Computed values

C adlayer on the Ru(10$\bar{1}$1) surface, 0.93 nm² cell
functional: RPBE//rev-vdW-DF2
remark: lies above a mixture of thinner and denser layers in rev-vdW-DF2
mean formation energy per adsorbate (9.7 per nm², against CH4(g) and H2(g)): 1.85 eV

layer of Br adatoms on the Si-terminated (112) surface of tetragonal MoSi$_{2}$, 1.24 nm² cell
functional: rev-vdW-DF2
remark: not checked against measurements; the surface itself rearranges
mean formation energy per adsorbate (6.5 per nm², against Br2(g)): -1.70 eV
mean formation energy per adsorbate (8.1 per nm², against Br2(g)): -1.55 eV
mean formation energy per adsorbate (9.7 per nm², against Br2(g)): -1.34 eV